Ti5AlI2 (#139), -3% axial strain along [001] at fixed cross-section; PBE+D3(BJ) (remark: doubtful: the average over energy may be far from the value at the Fermi level itself, and can even change the other way); mean density of states in a window of roughly ±0.2 eV centred on EF 1.009 states/eV per atom
WMo7 (P2/m); SCAN; mean density of states in a window of roughly ±0.2 eV centred on EF 0.552 states/eV per atom
W2C (#162), +3% isotropic strain within the (0001) plane; PBE; mean density of states in a window of roughly ±0.2 eV centred on EF 0.631 states/eV per atom; strain energy per atom 31.83 meV/atom; mean biaxial stress (tension positive) 13.16 GPa
BiTe (#166), +0.5% isotropic strain within the (0001) plane; vdW-DF-cx; mean density of states in a window of roughly ±0.2 eV centred on EF 0.617 states/eV per atom; strain energy per atom 0.344 meV/atom; mean biaxial stress (tension positive) 0.306 GPa
SrCo2P2 (#139); PBEsol; mean density of states in a window of roughly ±0.2 eV centred on EF 0.747 states/eV per atom; DOS spin polarization near EF 29.35 %; largest local spin magnetic moment μ_spin 0.313 μ_B
TaWC2 (#123), +2.4% biaxial (001) strain at constant perpendicular cell length; PBEsol; mean density of states in a window of roughly ±0.2 eV centred on EF 0.411 states/eV per atom; average band velocity magnitude at EF 8.262 10⁵ m/s; mean biaxial stress (tension positive) 19.76 GPa
NbSiC2 (#115); PBEsol; mean density of states in a window of roughly ±0.2 eV centred on EF 0.637 states/eV per atom; average band velocity magnitude at EF 3.551 10⁵ m/s
BaSrIrO4 (#107), uniaxial [100] strain of -3%; PBE; mean density of states in a window of roughly ±0.2 eV centred on EF 0.414 states/eV per atom; strain energy per atom 1.525 meV/atom; uniaxial stress (tension positive) -2.605 GPa
ordered CdS0.5Te0.5 (#8); PBEsol; mean density of states in a window of roughly ±0.2 eV centred on EF 0.188 states/eV per atom; average band velocity magnitude at EF 5.450 10⁵ m/s
ordered Si0.5Ge0.5 (#119), constrained to the SiSn lattice; vdW-DF-cx; mean density of states in a window of roughly ±0.2 eV centred on EF 0.455 states/eV per atom
TiMo (#65); PBEsol+SOC; mean density of states in a window of roughly ±0.2 eV centred on EF 1.208 states/eV per atom; average band velocity magnitude at EF 4.382 10⁵ m/s
Ba2FeTaO6 (P4/mmm); LAK; mean density of states in a window of roughly ±0.2 eV centred on EF 0.069 states/eV per atom; DOS spin polarization near EF -45.77 %; largest local spin magnetic moment μ_spin 4.150 μ_B
IrCoPdSi6 (#156), P = 4.5 GPa; PBE; mean density of states in a window of roughly ±0.2 eV centred on EF 0.238 states/eV per atom
MoReS2Te2 (P-6m2), at 1.5 GPa; PBE+D3(BJ); mean density of states in a window of roughly ±0.2 eV centred on EF 0.379 states/eV per atom
MoOS (#65), constrained to the TiOS lattice; PBE; mean density of states in a window of roughly ±0.2 eV centred on EF 0.647 states/eV per atom
Re3B (#63), uniaxial [100] strain of +2%; AM05; mean density of states in a window of roughly ±0.2 eV centred on EF 0.588 states/eV per atom
LiMgNdHg (#216); PBEsol (remark: not the ground state); mean density of states in a window of roughly ±0.2 eV centred on EF 2.382 states/eV per atom; average band velocity magnitude at EF 1.099 10⁵ m/s; DOS spin polarization near EF 55.63 %; largest local spin magnetic moment μ_spin 3.200 μ_B
Nb3W3PtAl (#146); PW91; mean density of states in a window of roughly ±0.2 eV centred on EF 1.216 states/eV per atom
tetragonal MoSi2, +1.5% biaxial (110) strain at constant perpendicular cell length; r2SCAN; mean density of states in a window of roughly ±0.2 eV centred on EF 0.075 states/eV per atom
TaMo2 (#139); PBEsol; mean density of states in a window of roughly ±0.2 eV centred on EF 0.428 states/eV per atom
La2RuAlO6 (P4/mmm), at 12 GPa; WC; mean density of states in a window of roughly ±0.2 eV centred on EF 0.329 states/eV per atom
B2 InY (#221); optB88-vdW; mean density of states in a window of roughly ±0.2 eV centred on EF 0.534 states/eV per atom; average band velocity magnitude at EF 4.246 10⁵ m/s
Nb2Se3Te, sheet, +1% biaxial strain in its plane; LDA; mean density of states in a window of roughly ±0.2 eV centred on EF 0.853 states/eV per atom
AgCu2Sn (#31), -1% isotropic strain within the (001) plane; LDA; mean density of states in a window of roughly ±0.2 eV centred on EF 0.284 states/eV per atom
CaF2-type CoSi2, -1.5% isotropic strain within the (001) plane; PBE; mean density of states in a window of roughly ±0.2 eV centred on EF 0.347 states/eV per atom; average band velocity magnitude at EF 7.336 10⁵ m/s; strain energy per atom 3.294 meV/atom; mean biaxial stress (tension positive) -2.794 GPa
InAl3N3As (#156); LAK; mean density of states in a window of roughly ±0.2 eV centred on EF 0.114 states/eV per atom
SnSi2CGe2 (#44), -1.2% isotropic strain within the (010) plane; PBE; mean density of states in a window of roughly ±0.2 eV centred on EF 0.018 states/eV per atom; strain energy per atom 3.452 meV/atom; mean biaxial stress (tension positive) -2.328 GPa
KInOSe (Pmm2), +2.4% uniaxial strain along [100], other dimensions held; PBEsol; mean density of states in a window of roughly ±0.2 eV centred on EF 0.133 states/eV per atom; strain energy per atom 3.672 meV/atom; uniaxial stress (tension positive) 2.060 GPa
WNbSi2 (Immm); optB88-vdW; mean density of states in a window of roughly ±0.2 eV centred on EF 0.557 states/eV per atom; average band velocity magnitude at EF 6.812 10⁵ m/s
ordered Hf0.75Zr0.25N (#12), uniaxial [001] strain of -2%; rev-vdW-DF2; mean density of states in a window of roughly ±0.2 eV centred on EF 0.289 states/eV per atom
tetragonal WSi2 (#139); AM05; mean density of states in a window of roughly ±0.2 eV centred on EF 0.083 states/eV per atom
Bi2MnAlO6 (P4/mmm), at 8 GPa; r2SCAN; mean density of states in a window of roughly ±0.2 eV centred on EF 0.108 states/eV per atom; DOS spin polarization near EF 37.54 %; largest local spin magnetic moment μ_spin 3.112 μ_B